First-principles data

According to HSE06 ΔSCF on r2SCAN+rVV10 geometries, a surface Ga atom (bonded to 4 O, and to N of the adsorbate; 0.9 Å below the adsorbate-free surface's top heavy atom; one of 2 alike) beside intact adsorbed Sn(NMe2)4 on amorphous InGaZnO4 surface with OH at an areal density of 6.9 nm⁻² (adsorbate coverage of 0.86 per nm²) (remark: its lab check passed, but had no case like this; one small patch, and a learned potential made the glass; the surface is metastable, as it has a lower form; its calibration, in a metal, may not carry over; at best metastable, as a reacted form is lower) has a Ga 2p3/2 core-electron binding energy (CEBE) from the adsorbate-free substrate's vacuum level on a scale anchored to one measured line of 1122.18 eV.